Relaxed structures from a DFT study of SiH2Cl adsorbed on Ni-terminated δ-Ni2Si(100) (axes b < a < c) precovered with 2.9 CH2CHCH2 per nm²

They can include metastable forms and reference structures, such as a clean host or a free molecule. Learned potentials proposed many of the starting structures, and made any amorphous part.

A slab (C9ClH17Ni48Si25), relaxed in rev-vdW-DF2 with the first 32 atoms held:
100
Lattice="10.2355 0 0 -0.551 10.2207 0 0 0 22.5" pbc="T T F"
Ni 0.311 1.679 6
Ni 7.85 4.234 6
Ni 5.154 6.789 6
Ni 2.457 9.344 6
Ni 4.737 0.949 6.646
Ni 2.041 3.504 6.646
Ni 9.58 6.059 6.646
Ni 6.883 8.614 6.646
Si 9.008 0.055 6.872
Si 6.311 2.61 6.872
Si 3.615 5.165 6.872
Si 0.918 7.72 6.872
Si 2.542 1.332 7.232
Si -0.155 3.887 7.232
Si 7.384 6.443 7.232
Si 4.687 8.998 7.232
Ni 8.507 2.226 7.459
Ni 5.81 4.782 7.459
Ni 3.114 7.337 7.459
Ni 0.417 9.892 7.459
Ni 6.777 0.401 8.104
Ni 4.081 2.956 8.104
Ni 1.384 5.511 8.104
Ni 8.923 8.067 8.104
Ni 0.762 2.154 8.508
Ni 8.3 4.709 8.508
Ni 5.604 7.264 8.508
Ni 2.907 9.819 8.508
Ni 9.268 0.329 9.154
Ni 6.571 2.884 9.154
Ni 3.874 5.439 9.154
Ni 1.178 7.994 9.154
Si 4.993 1.207 9.332
Si 2.282 3.775 9.335
Si 9.836 6.32 9.329
Si 7.133 8.881 9.308
Si 6.056 5.038 9.731
Si 0.668 10.163 9.748
Si 8.739 2.489 9.76
Si 3.361 7.584 9.757
Ni 2.801 1.609 9.92
Ni 7.635 6.705 9.912
Ni 0.065 4.132 9.992
Ni 4.927 9.227 9.966
Ni 7.174 0.819 10.536
Ni 1.776 5.928 10.535
Ni 4.533 3.441 10.619
Ni 9.362 8.535 10.567
Ni 0.4 1.747 11.027
Ni 2.498 9.441 11.02
Ni 7.812 4.348 11.083
Ni 5.262 6.769 11.061
Ni 4.755 0.911 11.575
Ni 2.05 3.532 11.593
Ni 9.575 6.046 11.578
Ni 6.902 8.617 11.556
Si 8.987 0.044 12.031
Si 6.278 2.59 12.028
Si 0.887 7.719 12.023
Ni 8.503 2.247 12.086
Si 3.598 5.15 12.062
Ni 3.117 7.346 12.069
Si 2.565 1.358 12.258
Si 7.403 6.474 12.259
Si 4.732 8.95 12.34
Ni 0.437 9.93 12.319
Si -0.132 3.87 12.39
Ni 5.783 4.775 12.589
Ni 6.852 0.484 12.945
Ni 1.44 5.671 12.947
Ni 4.085 2.925 13.01
Ni 8.97 8.117 12.989
C 4.704 8.723 14.29
C -0.132 3.832 14.369
Si -0.2 9.601 14.409
H 5.403 7.906 14.526
C 5.377 4.645 14.602
H 9.031 8.272 14.614
H 0.595 3.065 14.674
C 0.282 5.233 14.668
H 9.699 5.959 14.691
H 3.7 8.513 14.682
C 5.211 10.069 14.668
H 4.996 0.611 14.797
H 9.105 3.586 14.76
H 4.632 5.414 14.838
C 4.996 3.27 14.857
H 6.389 4.907 14.94
C 7.081 0.142 14.981
H 5.832 2.578 14.995
C 3.692 2.747 14.989
C 1.553 5.692 14.999
H 7.24 9.548 15.121
H 9.843 0.438 15.155
H 2.842 3.396 15.184
H 2.35 5.011 15.29
H 1.667 6.723 15.336
H 7.346 1.095 15.445
H 3.559 1.727 15.359
Cl 1.328 9.196 15.818

A slab (C9ClH17Ni48Si25), relaxed in rev-vdW-DF2 with the first 32 atoms held:
100
Lattice="10.2355 0 0 -0.551 10.2207 0 0 0 22.5" pbc="T T F"
Ni 0.311 1.679 6
Ni 7.85 4.234 6
Ni 5.154 6.789 6
Ni 2.457 9.344 6
Ni 4.737 0.949 6.646
Ni 2.041 3.504 6.646
Ni 9.58 6.059 6.646
Ni 6.883 8.614 6.646
Si 9.008 0.055 6.872
Si 6.311 2.61 6.872
Si 3.615 5.165 6.872
Si 0.918 7.72 6.872
Si 2.542 1.332 7.232
Si -0.155 3.887 7.232
Si 7.384 6.443 7.232
Si 4.687 8.998 7.232
Ni 8.507 2.226 7.459
Ni 5.81 4.782 7.459
Ni 3.114 7.337 7.459
Ni 0.417 9.892 7.459
Ni 6.777 0.401 8.104
Ni 4.081 2.956 8.104
Ni 1.384 5.511 8.104
Ni 8.923 8.067 8.104
Ni 0.762 2.154 8.508
Ni 8.3 4.709 8.508
Ni 5.604 7.264 8.508
Ni 2.907 9.819 8.508
Ni 9.268 0.329 9.154
Ni 6.571 2.884 9.154
Ni 3.874 5.439 9.154
Ni 1.178 7.994 9.154
Si 2.302 3.771 9.326
Si 9.841 6.329 9.317
Si 7.142 8.89 9.326
Si 4.993 1.235 9.352
Si 6.05 5.035 9.747
Si 3.371 7.609 9.717
Si 8.738 2.489 9.763
Si 0.671 10.144 9.761
Ni 0.086 4.152 9.917
Ni 7.613 6.677 9.906
Ni 4.946 9.275 9.911
Ni 2.792 1.6 9.968
Ni 9.315 8.458 10.514
Ni 7.197 0.912 10.63
Ni 1.889 5.991 10.598
Ni 4.577 3.465 10.663
Ni 0.3 1.704 11.043
Ni 5.121 6.802 10.993
Ni 7.744 4.152 11.129
Ni 2.552 9.326 11.054
Ni 4.709 0.977 11.593
Ni 2.01 3.454 11.564
Ni 9.488 5.969 11.558
Ni 6.833 8.592 11.563
Si 0.968 7.665 11.938
Si 8.401 10.211 11.997
Si 3.537 5.105 12.054
Ni 0.376 9.81 12.095
Si 6.218 2.621 12.229
Si -0.191 3.785 12.198
Si 7.31 6.441 12.189
Si 4.662 9.03 12.229
Si 2.502 1.261 12.335
Ni 8.479 2.151 12.548
Ni 5.739 4.908 12.625
Ni 3.185 7.311 12.627
Ni 1.29 5.47 12.926
Ni 8.923 8.023 12.906
Ni 6.739 0.375 13.02
Ni 4.028 3.013 13.029
Si 9.697 6.224 13.934
C 2.337 1.081 14.291
C 5.504 5.914 14.438
H 9.475 7.808 14.427
C 8.76 1.671 14.515
H 1.017 5.981 14.455
H 3.02 0.274 14.594
H 1.317 0.863 14.633
H 9.492 0.862 14.618
C 4.117 6.305 14.598
H 6.201 6.754 14.554
C 3.621 7.615 14.648
C 2.821 2.432 14.698
C 7.402 1.318 14.847
H 2.062 3.213 14.801
H 3.4 5.5 14.794
H 4.326 8.429 14.825
H 9.104 2.634 14.908
C 6.886 0.015 15.012
H 2.606 7.774 15.025
H 6.746 2.164 15.073
C 4.133 2.695 15.07
H 5.807 5.062 15.059
H 7.019 9.39 15.13
H 4.804 1.853 15.247
Cl 8.701 5.192 15.465
H 5.364 10.13 15.501
H 4.386 3.63 15.57

A slab (C9ClH17Ni48Si25), relaxed in rev-vdW-DF2 with the first 32 atoms held:
100
Lattice="10.2355 0 0 -0.551 10.2207 0 0 0 22.5" pbc="T T F"
Ni 0.311 1.679 6
Ni 7.85 4.234 6
Ni 5.154 6.789 6
Ni 2.457 9.344 6
Ni 4.737 0.949 6.646
Ni 2.041 3.504 6.646
Ni 9.58 6.059 6.646
Ni 6.883 8.614 6.646
Si 9.008 0.055 6.872
Si 6.311 2.61 6.872
Si 3.615 5.165 6.872
Si 0.918 7.72 6.872
Si 2.542 1.332 7.232
Si -0.155 3.887 7.232
Si 7.384 6.443 7.232
Si 4.687 8.998 7.232
Ni 8.507 2.226 7.459
Ni 5.81 4.782 7.459
Ni 3.114 7.337 7.459
Ni 0.417 9.892 7.459
Ni 6.777 0.401 8.104
Ni 4.081 2.956 8.104
Ni 1.384 5.511 8.104
Ni 8.923 8.067 8.104
Ni 0.762 2.154 8.508
Ni 8.3 4.709 8.508
Ni 5.604 7.264 8.508
Ni 2.907 9.819 8.508
Ni 9.268 0.329 9.154
Ni 6.571 2.884 9.154
Ni 3.874 5.439 9.154
Ni 1.178 7.994 9.154
Si 4.992 1.21 9.344
Si 2.288 3.77 9.333
Si 9.841 6.319 9.344
Si 7.129 8.889 9.335
Si 6.066 5.053 9.713
Si 8.738 2.479 9.76
Si 3.354 7.584 9.755
Si 0.668 10.153 9.76
Ni 2.805 1.607 9.944
Ni 7.641 6.713 9.896
Ni 0.069 4.119 9.985
Ni 4.914 9.232 9.983
Ni 7.166 0.811 10.543
Ni 1.771 5.92 10.54
Ni 4.564 3.472 10.598
Ni 9.352 8.526 10.59
Ni 0.396 1.717 11.028
Ni 7.812 4.337 11.05
Ni 5.256 6.776 11.04
Ni 2.492 9.435 11.036
Ni 4.74 0.938 11.587
Ni 2.061 3.504 11.579
Ni 9.58 6.01 11.595
Ni 6.871 8.622 11.59
Si 6.269 2.627 12.048
Si 0.886 7.687 12.048
Si 8.968 0.037 12.096
Ni 8.496 2.243 12.073
Si 3.611 5.139 12.053
Ni 3.12 7.334 12.067
Si 7.41 6.466 12.212
Si 2.564 1.351 12.314
Ni 0.414 9.896 12.334
Si -0.106 3.828 12.383
Si 4.703 8.97 12.385
Ni 5.842 4.845 12.679
Ni 6.825 0.537 12.954
Ni 4.12 2.985 12.978
Ni 1.457 5.614 12.951
Ni 8.96 8.103 13.016
C -0.06 3.653 14.344
C 4.702 8.861 14.354
Si 0.125 9.54 14.503
H 0.697 2.889 14.575
C 6.477 5.114 14.613
H 5.426 8.081 14.631
C 5.706 0.019 14.687
C 5.122 4.722 14.718
C 0.355 5.04 14.68
H 4.904 0.757 14.756
H 9.204 3.366 14.773
H 7.263 4.375 14.792
H 4.385 5.525 14.828
H 9.782 5.767 14.769
H 3.703 8.627 14.753
C 4.642 3.365 14.868
H 6.737 6.139 14.889
C 7.007 0.399 15.001
C 1.645 5.45 14.999
H 5.411 2.647 15.171
H 2.41 4.706 15.214
H 1.316 9.01 15.243
H 7.216 9.868 15.215
H 0.133 0.475 15.287
Cl 8.888 8.013 15.306
H 7.199 1.401 15.396
H 3.707 3.246 15.43
H 1.804 6.452 15.406

A slab (C9ClH17Ni48Si25), relaxed in rev-vdW-DF2 with the first 32 atoms held:
100
Lattice="10.2355 0 0 -0.551 10.2207 0 0 0 22.5" pbc="T T F"
Ni 0.311 1.679 6
Ni 7.85 4.234 6
Ni 5.154 6.789 6
Ni 2.457 9.344 6
Ni 4.737 0.949 6.646
Ni 2.041 3.504 6.646
Ni 9.58 6.059 6.646
Ni 6.883 8.614 6.646
Si 9.008 0.055 6.872
Si 6.311 2.61 6.872
Si 3.615 5.165 6.872
Si 0.918 7.72 6.872
Si 2.542 1.332 7.232
Si -0.155 3.887 7.232
Si 7.384 6.443 7.232
Si 4.687 8.998 7.232
Ni 8.507 2.226 7.459
Ni 5.81 4.782 7.459
Ni 3.114 7.337 7.459
Ni 0.417 9.892 7.459
Ni 6.777 0.401 8.104
Ni 4.081 2.956 8.104
Ni 1.384 5.511 8.104
Ni 8.923 8.067 8.104
Ni 0.762 2.154 8.508
Ni 8.3 4.709 8.508
Ni 5.604 7.264 8.508
Ni 2.907 9.819 8.508
Ni 9.268 0.329 9.154
Ni 6.571 2.884 9.154
Ni 3.874 5.439 9.154
Ni 1.178 7.994 9.154
Si 4.993 1.207 9.332
Si 2.282 3.775 9.334
Si 9.835 6.32 9.328
Si 7.133 8.881 9.307
Si 6.056 5.038 9.731
Si 0.667 10.162 9.749
Si 8.739 2.489 9.76
Si 3.361 7.584 9.757
Ni 2.8 1.608 9.918
Ni 7.635 6.705 9.912
Ni 0.065 4.132 9.992
Ni 4.926 9.227 9.966
Ni 7.174 0.818 10.536
Ni 1.775 5.928 10.535
Ni 4.532 3.438 10.618
Ni 9.363 8.535 10.568
Ni 0.4 1.746 11.028
Ni 2.498 9.441 11.02
Ni 7.811 4.347 11.084
Ni 5.262 6.768 11.061
Ni 4.755 0.911 11.575
Ni 2.049 3.531 11.593
Ni 9.575 6.046 11.576
Ni 6.902 8.616 11.555
Si 8.987 0.042 12.034
Si 6.278 2.59 12.028
Si 0.887 7.718 12.024
Ni 8.503 2.245 12.086
Si 3.598 5.151 12.056
Ni 3.116 7.346 12.069
Si 2.565 1.358 12.255
Si 7.402 6.474 12.257
Si 4.733 8.949 12.339
Ni 0.437 9.929 12.322
Si -0.134 3.87 12.388
Ni 5.78 4.773 12.587
Ni 6.85 0.482 12.946
Ni 1.439 5.67 12.947
Ni 4.085 2.926 13.01
Ni 8.969 8.115 12.988
C 4.7 8.718 14.287
C -0.137 3.829 14.366
Si -0.205 9.599 14.413
H 5.4 7.903 14.525
C 5.356 4.632 14.599
H 9.025 8.269 14.614
H 0.588 3.061 14.672
C 0.279 5.229 14.667
H 9.698 5.956 14.689
H 3.696 8.507 14.679
C 5.205 10.066 14.666
H 4.989 0.606 14.795
H 9.098 3.583 14.755
H 4.613 5.404 14.832
C 4.976 3.259 14.861
H 6.369 4.895 14.932
C 7.075 0.139 14.982
H 5.812 2.569 15.005
C 3.672 2.733 14.985
C 1.55 5.685 14.999
H 7.233 9.544 15.123
H 9.836 0.435 15.157
H 2.818 3.379 15.172
H 2.346 5.004 15.292
H 1.664 6.716 15.337
H 7.34 1.091 15.446
H 3.541 1.714 15.353
Cl 1.319 9.189 15.824

A slab (C9H15Ni48Si24), relaxed in rev-vdW-DF2 with the first 32 atoms held:
96
Lattice="10.2355 0 0 -0.551 10.2207 0 0 0 22.5" pbc="T T F"
Ni 0.311 1.679 6
Ni 7.85 4.234 6
Ni 5.154 6.789 6
Ni 2.457 9.344 6
Ni 4.737 0.949 6.646
Ni 2.041 3.504 6.646
Ni 9.58 6.059 6.646
Ni 6.883 8.614 6.646
Si 9.008 0.055 6.872
Si 6.311 2.61 6.872
Si 3.615 5.165 6.872
Si 0.918 7.72 6.872
Si 2.542 1.332 7.232
Si -0.155 3.887 7.232
Si 7.384 6.443 7.232
Si 4.687 8.998 7.232
Ni 8.507 2.226 7.459
Ni 5.81 4.782 7.459
Ni 3.114 7.337 7.459
Ni 0.417 9.892 7.459
Ni 6.777 0.401 8.104
Ni 4.081 2.956 8.104
Ni 1.384 5.511 8.104
Ni 8.923 8.067 8.104
Ni 0.762 2.154 8.508
Ni 8.3 4.709 8.508
Ni 5.604 7.264 8.508
Ni 2.907 9.819 8.508
Ni 9.268 0.329 9.154
Ni 6.571 2.884 9.154
Ni 3.874 5.439 9.154
Ni 1.178 7.994 9.154
Si 5.002 1.206 9.335
Si 2.283 3.781 9.34
Si 9.832 6.322 9.323
Si 7.133 8.882 9.321
Si 6.051 5.035 9.739
Si 8.743 2.476 9.764
Si 3.352 7.587 9.754
Si 0.66 10.158 9.776
Ni 2.805 1.611 9.902
Ni 7.627 6.698 9.911
Ni 0.067 4.127 9.979
Ni 4.921 9.228 9.97
Ni 7.201 0.798 10.55
Ni 1.758 5.944 10.542
Ni 9.345 8.525 10.516
Ni 4.527 3.434 10.618
Ni 0.426 1.771 11.045
Ni 2.517 9.462 11.037
Ni 7.817 4.324 11.073
Ni 5.242 6.773 11.052
Ni 4.768 0.924 11.579
Ni 2.051 3.549 11.601
Ni 9.578 6.016 11.56
Ni 6.862 8.618 11.564
Si 6.3 2.593 12.015
Ni 8.532 2.225 12.086
Si 3.597 5.165 12.054
Ni 3.102 7.364 12.057
Si 0.859 7.728 12.09
Si 8.98 0.004 12.192
Si 2.578 1.369 12.231
Si 7.381 6.452 12.239
Ni 0.419 9.924 12.236
Si -0.136 3.875 12.401
Si 4.708 8.971 12.378
Ni 5.78 4.772 12.564
Ni 8.919 8.052 12.84
Ni 6.85 0.501 12.957
Ni 4.095 2.935 13.011
Ni 1.441 5.688 12.962
C 4.734 8.814 14.342
C -0.116 3.919 14.386
C 5.427 4.711 14.58
H 5.348 7.933 14.581
H 0.624 3.173 14.712
C 0.273 5.331 14.668
H 9.678 6.046 14.666
H 3.718 8.698 14.747
C 5.372 10.106 14.728
C 5.047 3.339 14.843
H 9.123 3.662 14.779
H 4.682 5.481 14.813
C 7.284 0.083 14.943
H 6.439 4.976 14.916
H 5.232 0.695 14.966
H 5.885 2.647 14.973
C 3.743 2.822 15.001
C 1.534 5.816 15.009
H 7.416 9.451 15
H 2.901 3.48 15.206
H 2.336 5.157 15.34
H 1.631 6.861 15.315
H 7.64 1.006 15.407
H 3.619 1.804 15.376
